Computed values

crystal	space group	case	functional	result
Br2PdSe6	P-1	neutral Se vacancy (site 2 of 3), supercell of 27 atoms	r2SCAN+D3(BJ)-ATM	calculated widest gap near the Fermi level 0.783 eV; calculated gap between filled and empty levels 0.783 eV
Sc2CoNiGa10 intermetallic	P4/mmm	neutral Ga vacancy (next to 8 Ga and 4 Sc), relative to the pure elements, supercell of 28 atoms	PET-MAD-S 1.6 (machine-learned potential)	formation energy 0.9 eV
As2F8Sr	C2/m	-	r2SCAN+D3(BJ)	volume 15 Å³ per atom
ordered Ti5Ge1.5Si1.5	Amm2	neutral Si vacancy (site 2 of 2), relative to the pure elements, supercell of 32 atoms	DFT-r2SCAN	formation energy 4.2 eV